Calculated properties

At the BEEF-vdW level, Bi_Nb in ordered Ta0.5Nb0.5MoS4 (Pmm2, no. 25) (1 out of 4) shows an electronic density of states near the Fermi level (within about 0.4 eV) of 0.250 states/eV per atom.
At the PET-OMat-S (machine-learned potential) level, MnTiVS4(010) (Cm, no. 8) (t_film = 6.5 Å) shows an E_surf of 0.59 J m-2.
At the DFT-PBEsol level, MgCdSSe (Pm) shows a θ_D^el of 229.3 K.
According to DFT-PBEsol, Ti2ZnAl3 (Cmmm, no. 65) has a formation energy of -0.41 eV/atom.
At the SevenNet-l3i5 (machine-learned potential) level, Ba2SrGaO (P4/mmm) shows a C44 of 17.56 GPa, a Poisson's ratio from the Hill-averaged bulk and shear moduli of 0.272, a polycrystalline longitudinal elastic wave velocity v_l of 3.220 km/s, a S-wave velocity of the polycrystalline material of 1.802 km/s and a θ_D^el of 188.6 K.
According to DFT (r2SCAN), ZrIrNiAl (F-43m, no. 216) has an a-axis lattice constant of 6.231 angstrom.
At the HSE03 level, Au2InSn2Sb (R3m, no. 160) shows an electronic density of states near the Fermi level (within about 0.4 eV) of 0.363 states/eV per atom.
At the DFT-PBEsol level, IrNi4 (I4/m) shows a lowest optical phonon frequency at Γ (imaginary shown as negative) of 166.2 1/cm.
According to MS-PBEl, S_Rh[0] in FeRhS4 (P2_1/c, no. 14) (24-atom supercell, elemental reference states) (remark: doubtful: it includes the strain energy of another functional's geometry) has an E_f of 5.17 eV.
At the r2SCAN+SOC level, Pd7CuP2 (I4/mmm, no. 139) (remark: doubtful) shows an electronic density of states near the Fermi level (within about 0.2 eV) of 0.474 states/eV per atom.
According to hybrid DFT (HSE06), the (001) surface of CsAgSe4 (P212121) (13.9 Å film) has a CBM depth below vacuum of 2.44 eV.
At the r2SCAN+D4 level, Ga_Hg in Mg3Cd2HgS6 (P3m1, no. 156) (1 out of 4) (remark: doubtful: the moment doesn't fit the electron count, so bands are partly filled on this k-mesh) shows a net μ_spin per cell of 0.556 μB and a highest spin moment of any atom of 0.039 μB.